Calculated properties

1. Sn5S4Te (C2/m), on the lattice of Pb5S4Te: PBEsol theoretical bandgap energy 0.0 eV